P_S (next to 1 Cu and 3 Zn) in trigonal CuZnS2 (copper zinc sulfide) (P3m1) (+2% equibiaxial strain parallel to (0001), P doping level 25%) was studied in DFT (r2SCAN), where its DOS within ~0.4 eV of E_F equals 0.657 states/eV per atom.

Within PBE+D3(BJ), C_N (site 2 of 2) in phenacite-type Ge3N4 (site fraction 1/16) (remark: doubtful) is found to have a calculated widest band gap in the vicinity of the Fermi level of 0.805 eV.

monoclinic GeSi5N8 (Pm) was studied in DFT-PBE, where its calculated widest band gap in the vicinity of the Fermi level equals 4.120 eV and its calculated highest occupied to lowest unoccupied eigenvalue gap equals 4.120 eV.

A sheet of trigonal PbBrI (P3m1) (number of layers: 3) was studied in HSE06@PBE (remark: doubtful), where its conduction band minimum below the vacuum level equals 3.60 eV.

Within DFT-PBEsol, tetragonal K5NaAu2O2 (potassium sodium gold oxide) (I4/mmm) is found to have an incompressibility of 23 GPa.

Within DFT (r2SCAN), the (11-20) surface of RuCuAl4 (R-3m) (4.1 Å film) is found to have a calculated bandgap of 0.00 eV.

Within hybrid DFT (HSE06), neutral V_Cd in rhombohedral CdHgS2 (cadmium mercury sulfide) (R3m) (28 atoms/cell) (remark: doubtful) is found to have a total magnetic moment per cell of 2 μ_B.

orthorhombic Sn2Si2CGe3 (Pmm2) was studied in DFT-PBEsol, where its DOS within ~0.4 eV of E_F equals 0.148 states/eV per atom.

Within DFT-PBEsol, tetragonal Ba2ZrTiO6 (barium zirconium titanium oxide) (P4/mmm) is found to have an E_form of -3.27 eV/atom.

Within WC, monoclinic GaAl3B2As5P (Cm) (remark: doubtful: it includes the strain energy of another functional's geometry) is found to have an E_form of -0.14 eV/atom.

Within DFT-PBEsol, a (10-10) film of PdCrSb2 (palladium chromium antimonide) (thickness of about 7 Å, with substitution of the outermost Sb by P) is found to have a net magnetization of 0.64 μ_B/atom.

Within r2SCANh, the monoclinic KAgSb2S4(100) surface (C2) (thickness t = 10.2 Å) is found to have a calculated smallest direct gap of 2.247 eV.

Within DFT-PBEsol, the (100) surface of orthorhombic HfZrSi2 (hafnium zirconium silicide) (Pmn2_1) (thickness t = 5.6 Å) is found to have an average distance from each atom to its closest neighbor of 2.527 Å, a film thickness measured between the outermost atomic centers of 3.953 Å and a minimum nearest-neighbour distance of 2.405 Å.

Within PET-OMat-S (machine-learned potential), Ga4AlAs4Sb (Imm2) is found to have an E_form of -0.31 eV/atom.

Within DFT (r2SCAN), the (11-20) surface of trigonal Ti3AlN4 (titanium aluminum nitride) (P3m1) (thickness t = 4.8 Å) is found to have an E_surf of 1.64 J m⁻².

A sheet of 3R-MoSSe (R3m) (1 layer thick) was studied in DFT (LDA) (remark: doubtful), where its E_vac − E_VBM equals 5.69 eV.

Within PBE+D3(BJ), neutral Li_i in trigonal W3MoS6Se2 (P3m1) (vs. pure elements, 36 atoms/cell) (remark: doubtful) is found to have a formation enthalpy of -0.62 eV.

Neutral V_Cr in hexagonal CrSi2 (chromium silicide) (P6_422) (Cr-rich environment, 27 atoms per supercell) was studied in DFT-PBE, where its formation enthalpy equals 2.72 eV.

Within PBE+D3, monoclinic In4Al2Se3S3 (Cm) (remark: doubtful: it includes the strain energy of another functional's geometry) is found to have an E_form of -0.61 eV/atom.

zinc-blende GaAs (F-43m) was studied in PET-OMat-S (machine-learned potential), where its E_form equals -0.33 eV/atom. Experimentally, it has a formation enthalpy of -74 kJ/mol (zincblende).

A (11-20) film of ZrWC2 (about 9 Å thick (on the ordered crystal's own axes), with Ta for the outermost W) was studied in DFT (r2SCAN), where its vacuum work function equals 3.65 eV.

the trigonal Si2GeSn(11-20) surface (P3m1) (6.1-Å-thick slab passivated with hydrogen) was studied in DFT-PBEsol, where its excess energy per unit surface area vs. the bulk and free H2 molecules equals 0.215 J m⁻².

Within DFT-PBEsol, Ti_In (site 1 of 2) in tetragonal LiCuIn2Se4 (lithium copper indium selenide) (I-4) (Ti doping level: 25%) is found to have an a-axis length of 5.780 Å, a c of 11.71 Å, a mean distance between the dopant and its 4 nearest neighbours of 2.458 Å and a relative change in volume per atom of -1.796 %.

Within DFT (r2SCAN), TiGeSi (Fdd2) is found to have a DOS within ~0.4 eV of E_F of 0.331 states/eV per atom.

The (100) surface of WPt3 (I4/mmm) (7.8 Å film) was studied in DFT-PBE, where its calculated bandgap equals 0.00 eV.

Si_N in orthorhombic LiH2N (Fddd) (Si doping level: 25%) was studied in hybrid DFT (HSE06) (remark: doubtful), where its calculated widest band gap in the vicinity of the Fermi level equals 1.560 eV.

Within DFT-PBEsol, the tetragonal AlPO4(100) surface (I-4) (thickness t = 10.1 Å) is found to have a conduction band minimum below the vacuum level of 4.50 eV.

Sn substituting for In (next to 3 As and 1 Sb) in CuPt-ordered In2AsSb (R3m) (1 in 14) was studied in DFT-PBEsol, where its a-axis length equals 4.488 Å, its c equals 21.81 Å, its mean distance between the dopant and its 4 nearest neighbours equals 2.765 Å and its relative change in volume per atom equals 0.909 %.

Within SCAN, SrPdAuGe2 (F222) (remark: doubtful: it includes the strain energy of another functional's geometry) is found to have an alloy formation enthalpy from the I4/mmm parent compounds SrPd2Ge2 and SrAu2Ge2 of 0.110 meV/atom.

Within PET-OMat-S (machine-learned potential), neutral V_Mg in half-Heusler MgCuBi (vs. pure elements, 24 atoms/cell) is found to have a formation enthalpy of 0.92 eV.

Within PET-OMAD-S (machine-learned potential), the (100) surface of tetragonal SrAu2As2 (strontium gold arsenide) (P4/nmm) (thickness t = 9.0 Å) is found to have an E_surf of 0.57 J m⁻².

rhombohedral Mg6TeSeO12 (R-3) was studied in r2SCAN+rVV10, where its E_form equals -2.28 eV/atom.